Calculations on orthorhombic Mg₂In (Immm) with HSE06 yield a bulk modulus of 42 GPa.
With HSE06, we obtain for monoclinic Sb₃AlNAs₃ (Cm) (remark: doubtful: it relaxed to a cell whose proportions differ from the given one's by over 8%; without LO-TO splitting) a highest zone-center phonon of 695 cm⁻¹.
With PBEsol, we obtain for triclinic Sr₂Sc₂Si₂PN₅ (P1) (remark: without LO-TO splitting) a highest zone-center phonon of 903 cm⁻¹.
With r2SCAN, we obtain for 2H-AuAlO₂ (P6₃/mmc) a highest zone-centre vibration of the computed cell of 796.5 cm⁻¹.
With r2SCAN, we obtain for BaMoO4 (I41/amd) (remark: doubtful) a lattice thermal conductivity along the c axis at 300 K of 4.110 W/(m K).
Calculations on rhombohedral SrCdSn₂O₆ (R3) with r²SCAN+D3(BJ) yield an electron effective mass of 0.26 electron masses.
Calculations on trigonal MgCd₇SSe₇ (P3m1) with LDA yield an electron effective mass of 0.07 electron masses.
With PBEsol, we obtain for triclinic Mg₂SiSeS₃ (P1) (remark: without LO-TO splitting) a highest zone-center phonon of 514 cm⁻¹.
With PET-MAD-S 1.6 (machine-learned potential), we obtain for orthorhombic GeV₃C₃Sn (Amm2) (remark: without LO-TO splitting) a highest zone-center phonon of 664 cm⁻¹.
With PBEsol, we obtain for tetragonal NbRhPtPd (I4̄m2) (lattice fixed to that of NbRhPtCu) a resistivity from phonons at 300 K (in the basal plane) of 17.70 μΩ cm, a resistivity from phonons at 300 K (along c) of 12.82 μΩ cm, an electron-phonon coupling constant λ of 0.270 and an electrons' mean free path at 300 K of 8.817 nm.
Calculations on rhombohedral Lu₂OSeF₂ (R3̄m) ((112̄0) plane strained biaxially by -1%) with HSE06 yield a calculated band gap of 3.87 eV.
Calculations on Mo2Pt3Ag3 (Amm2) with r²SCAN+SOC yield a volume of 16.0 Å³ per atom.
With PBEsol, we obtain for cubic VFeSb (F4̄3m) (under 2.5 GPa pressure) a lowest optical phonon at the zone centre (negative if imaginary) of 229.5 cm⁻¹.
Calculations on triclinic GaPO₂Se₂ (P1) with r²SCAN+D3(BJ)-ATM yield a hole mass (harmonic mean over directions) of 1.003 m_e.
With PBEsol, we obtain for rhombohedral Cd₃Mg₂S₃Se₂ (R3m) a lowest optical phonon at the zone centre (negative if imaginary) of 29.02 cm⁻¹, a lattice thermal conductivity across the c axis at 300 K of 9.139 W/(m K), a mean electronic relative permittivity of 5.660 and a long-wavelength refractive index (mean over directions) of 2.379.
With MACE-MPA-0 (machine-learned potential), we obtain for monoclinic K₂CaCl₄ (C2/m) ((010) plane strained biaxially by +2%) a volume of 30.7 Å³ per atom.
With HSE06, we obtain for tetragonal Cu₂SnSiS₄ (I4̄2m) a formation energy of -0.49 eV per atom.
With vdW-DF-cx, we obtain for trigonal PdHgS₂ (P3m1) (lattice fixed to that of PtHgS₂) (remark: doubtful: it relaxed to a cell whose proportions differ from the given one's by over 8%) a calculated band gap of 0.00 eV.
Calculations on tetragonal KZn₂AlS₄ (I4̄2m) with TM (remark: doubtful: it includes the strain energy of another functional's geometry) yield a formation energy of -0.92 eV per atom.
Calculations on BaCuAgSnGe (Imm2) with PBEsol yield a density of states within about 0.2 eV of the Fermi level of 0.369 states/eV per atom.
Calculations on rhombohedral CdSrICl₃ (R3m) with optB88-vdW yield a hole mass (harmonic mean over directions) of 0.908 m_e, a shear modulus (Hill average) of 6.98 GPa, a Young's modulus (Hill average) of 18.87 GPa, an elastic constant C11 of 37.92 GPa and an elastic constant C12 of 22.52 GPa.
With PBEsol, we obtain for tetragonal Ag₂Zn (I4/mmm) ((100) plane strained biaxially by +1.2%) (remark: without LO-TO splitting) a highest zone-center phonon of 172 cm⁻¹.
With PBEsol+DMFT, we obtain for orthorhombic NiAsTe (Pmn2₁) a largest lasting moment of a d shell in the paramagnet of 0.096 μB, a largest instantaneous moment of a d shell of 1.021 μB and a mass enhancement of the quasiparticles of 1.183.
With PET-MAD-S 1.6 (machine-learned potential), we obtain for TiW2Ru (Immm) a lowest optical phonon at the zone centre (negative if imaginary) of 137.8 cm⁻¹.
With HISS, we obtain for tetragonal In₄AlSb₅ (I4̄m2) a volume of 33.2 Å³ per atom.
With PBEsol, we obtain for thortveitite (Sc2Si2O7) (C2/m) (+1% uniaxial strain along [001]) an energy relative to the unstrained cell of 0.596 meV/atom and a uniaxial stress, positive in tension of 1.683 GPa.
Experimentally, ZnSiP2 (I-42d) has an electronic permittivity of 9.4 (in the basal plane) and a refractive index of 3.06 (at 900 nm, in the basal plane, 300 K). With r²SCAN+D3(BJ)-ATM, we obtain for chalcopyrite-type zinc silicon phosphide a lowest optical phonon at the zone centre (negative if imaginary) of 108.7 cm⁻¹, a mean electronic relative permittivity of 9.479 and a long-wavelength refractive index (mean over directions) of 3.079.
Calculations on Ga2AsSb (P3m1) with PBEsol (remark: doubtful) yield a volume of 25.6 Å³ per atom.
Calculations on tetragonal IrIn₂ (P4/mmm) with LAK yield a density of states within about 0.2 eV of the Fermi level of 0.258 states/eV per atom and a mean Fermi velocity of 8.577 10⁵ m/s.
With DD-r²SCANH, we obtain for orthorhombic ZnNiO₂ (Pmmm) a magnetic moment of 0.00 μB per atom.
With optPBE-vdW, we obtain for tetragonal TiTa₂Mo₃ (P4/mmm) a lowest optical phonon at the zone centre (negative if imaginary) of 60.17 cm⁻¹.
With PBEsol, we obtain for KLiSeO4 (F-43m) a volume of 18.8 Å³ per atom.